First-principles data

orthorhombic BeFe₂(SO₄)F₄ (#38)
functional: r2SCAN+U
E_f: -2.32 eV atom⁻¹